Calculated properties

rhombohedral GeBiTe$_3$ [R$\bar{3}$] by HSE06+D3(BJ) (remark: without LO-TO splitting) -> highest phonon wavenumber at q = 0 (without LO–TO splitting) 301 cm^-1
cubic CuRhAgSi [F$\bar{4}$3m] by PBEsol (remark: without LO-TO splitting) -> highest phonon wavenumber at q = 0 (without LO–TO splitting) 240 cm^-1
SnGeBi2Te5 [R3m] by r²SCAN+rVV10 (remark: without LO-TO splitting) -> highest phonon wavenumber at q = 0 (without LO–TO splitting) 175 cm^-1
trigonal Cu$_9$Au$_2$Pt [P$\bar{3}$m1] by EAM (force field) (remark: without LO-TO splitting) -> highest phonon wavenumber at q = 0 (without LO–TO splitting) 243 cm^-1
tetragonal NiLa$_2$C$_2$ [I4/mmm] by HSE06 (remark: without LO-TO splitting) -> highest phonon wavenumber at q = 0 (without LO–TO splitting) 685 cm^-1
Be2Zn3S4Se [I-4m2] by PBEsol (remark: without LO-TO splitting) -> highest phonon wavenumber at q = 0 (without LO–TO splitting) 590 cm^-1
orthorhombic In$_2$Ir$_2$B [Immm], at 3 GPa by PBEsol (remark: without LO-TO splitting) -> highest phonon wavenumber at q = 0 (without LO–TO splitting) 641 cm^-1
Ta4ZrNbW2Co4 [Amm2], +0.75% biaxial strain in the (001) plane by PET-OMAD-S (machine-learned potential) (remark: without LO-TO splitting) -> highest phonon wavenumber at q = 0 (without LO–TO splitting) 292 cm^-1
monoclinic Nb$_3$TaB$_4$ [Cm] by PET-OMat-S (machine-learned potential) (remark: without LO-TO splitting) -> highest phonon wavenumber at q = 0 (without LO–TO splitting) 596 cm^-1
rhombohedral In$_2$AlGa$_2$As$_5$ [R3m] by PBEsol (remark: without LO-TO splitting) -> highest phonon wavenumber at q = 0 (without LO–TO splitting) 360 cm^-1
stannite Cu2HgSiTe4 [I-42m] by r²SCAN (remark: without LO-TO splitting) -> highest phonon wavenumber at q = 0 (without LO–TO splitting) 350 cm^-1
Cd3Zn3S5Se [P3m1] by PBEsol (remark: without LO-TO splitting) -> highest phonon wavenumber at q = 0 (without LO–TO splitting) 334 cm^-1